Simulation summary

Ba5Ta4O15 [P-3m1, trigonal]; r²SCAN; mean Bader charge (Ba) 1.61 e; mean Bader charge (Ta) 2.93 e; mean Bader charge (O) -1.32 e
AcRhSbO6 [P-31c, trigonal]; r²SCAN; mean Bader charge (Rh) 1.64 e; mean Bader charge (Ac) 2.43 e; mean Bader charge (Sb) 3.01 e; mean Bader charge (O) -1.18 e